Crystal & Space group & System & Method & Remark & Result \\
\hline
monoclinic Li₂CdSiSe₂STe & Cm, no. 8 & - & HSE12 & - & theoretical bandgap energy 2.95 eV \\
cubic Cs₂KIrF₆ & Fm-3m, no. 225 & - & WC & doubtful: it includes the strain energy of another functional's geometry & E_f -2.28 eV/atom \\
rhombohedral Mg₄ZrNb₃N₈ & R-3m, no. 166 & point defect v_Mg⁰ (site 1 of 2), 32-atom cell, from the pure elements & hybrid DFT (HSE06) & doubtful: it includes the strain energy of another functional's geometry & formation energy E_f 2.78 eV \\
tetragonal ScZrSe & P4/nmm, no. 129 & - & PET-OMat-S (machine-learned potential) & - & E_f -1.01 eV/atom \\
rhombohedral Mg₃V₂O₈ (magnesium orthovanadate) & R-3m, no. 166 & - & DFT (LDA) & - & E_f -2.99 eV/atom \\
tetragonal Ta₄W₅Mo & P4/mmm, no. 123 & - & PET-MAD-S 1.6 (machine-learned potential) & - & lowest ω_opt(Γ) (< 0 if imaginary) 42.15 cm-1 \\
tetragonal TiNb₂Ge₂ & P4/mbm, no. 127 & - & rMS-RPBEl & doubtful: it includes the strain energy of another functional's geometry & E_f -0.63 eV/atom \\
trigonal MgHgZn₄Te₆ & P3m1, no. 156 & point defect Au_Mg, 1 in 4 & DFT (r2SCAN) & doubtful: the moment doesn't fit the electron count, so bands are partly filled on this k-mesh & net spin magnetization integrated over the cell 0.556 μ_B; max. atomic spin moment ms 0.091 μ_B \\
MgPt2Zn2Ga2 & R-3m & - & hybrid DFT (HSE06) & - & theoretical bandgap energy 0.00 eV \\
Rb2KRhCl6 & P-3m1 & (11-20) surface, 10.5 Å film & DFT-PBEsol & - & theoretical bandgap energy 1.44 eV \\
Sr4Mg3Ag & P4/mmm & (110) surface, 11.4 Å film & r2SCAN+rVV10 & doubtful & electronic density of states near the Fermi level (within about 0.2 eV) 0.955 states/eV per atom \\
tetragonal Nb₃Ru & P4/mmm, no. 123 & point defect Sc_Nb (next to 8 Nb), 1 in 24 & r2SCAN+D3(BJ) & - & electronic density of states near the Fermi level (within about 0.4 eV) 0.605 states/eV per atom \\
Mg₂SeI₂ & - & 2D form & DFT (r2SCAN) & - & unit-cell edge length a 4.041 angstrom; geometric thickness (center to center of the outermost atoms) 6.519 angstrom \\
cubic YB₆ (yttrium hexaboride) & Pm-3m, no. 221 & vanadium replacing Y, 1 in 8 & DFT-PBEsol & - & unit-cell edge length a 4.082 angstrom; mean dopant–neighbour distance over the 24 closest atoms 3.063 angstrom; lattice volume change on a per-atom basis 0.484 % \\
orthorhombic Sn₄GeSi₃ & Amm2, no. 38 & point defect Fᵢ⁰, 32-atom cell, from the pure elements & DFT (r2SCAN) & - & formation energy E_f -2.33 eV \\
monoclinic Hf₂ZrTaSe₈ & Pm, no. 6 & 2D form, 2 layers & r2SCAN+D3(BJ) & - & vacuum work function 5.11 eV \\
orthorhombic Ru₃Ir(100) & Pmmn, no. 59 & 8.5 Å film & WC & - & vacuum work function 5.27 eV \\
tetragonal Ru₂Co₃Al₅(110) & P4/mmm, no. 123 & 8.2 Å film & DFT (r2SCAN) & - & electronic density of states near the Fermi level (within about 0.2 eV) 0.660 states/eV per atom \\
orthorhombic LaAu₂ZnAl & F222, no. 22 & - & hybrid DFT (HSE06) & - & electronic density of states near the Fermi level (within about 0.4 eV) 0.536 states/eV per atom \\
rhombohedral Li₂CaAg₂P₂ & R-3m, no. 166 & - & DFT (r2SCAN) & - & unit-cell edge length a 4.318 angstrom; cell length c 22.73 angstrom; calculated density 4.501 g/cm^3; mean nearest-neighbour (NN) spacing 2.606 angstrom; closest atom–atom distance 2.511 angstrom \\
orthorhombic Fe₂Pt₃Ni₃ & Pmmm, no. 47 & point defect v_Ni⁰ (site 3 of 3), 32-atom cell & optPBE-vdW & - & electronic density of states near the Fermi level (within about 0.4 eV) 0.998 states/eV per atom; spin polarization P close to the Fermi level -49.00 %; net spin magnetization integrated over the cell 36.61 μ_B; max. atomic spin moment ms 3.069 μ_B \\
orthorhombic BeZnS₂ & Pmn2₁, no. 31 & - & DFT (r2SCAN) & - & electron effective mass 0.39 m₀ \\
orthorhombic Bi₂AlGaO₆ & Pcc2, no. 27 & - & DFT (r2SCAN) & - & electron effective mass 0.37 m₀ \\
Ag2Ge4As5P & P1 & - & DFT (r2SCAN) & - & average distance from As to its 4 nearest neighbors 2.495 angstrom \\
La4YSe5 & I4/m & (001) surface, 9.0 Å film & DFT-PBEsol & - & surface energy 0.55 J/m^2 \\
Cu5Sb & - & (010) film, about 8 Å thick, with As for the outermost Sb & HISS & doubtful & vacuum work function 4.45 eV \\
NbSnS3Se & P3m1 & - & HSE06+D3(BJ) & - & electronic density of states near the Fermi level (within about 0.4 eV) 0.285 states/eV per atom \\
HfSiC2 & P-4m2 & neutral Hf vacancy, 32-atom cell, from the pure elements & SevenNet-0+D3(BJ) (machine-learned potential) & - & formation energy E_f 7.36 eV \\
Ba2CaCr2O6 & I4/mmm & - & DFT (r2SCAN) & - & max. atomic spin moment ms 2.453 μ_B \\
trigonal Ba₃Rh₂BiO₉ & P-3m1, no. 164 & - & DFT (r2SCAN) & - & max. atomic spin moment ms 0.817 μ_B \\
trigonal Ti₅Cu₃Al₂ & P3m1, no. 156 & point defect v_Cu⁰ (site 1 of 3), 40-atom cell & DFT (r2SCAN) & - & electronic density of states near the Fermi level (within about 0.4 eV) 0.793 states/eV per atom \\
SrLa2Cu6 & - & (10-10) film, about 13 Å thick ({11-20} on the underlying hexagonal axes), with Ag for the outermost Cu & hybrid DFT (HSE06) & - & electronic density of states near the Fermi level (within about 0.2 eV) 0.601 states/eV per atom \\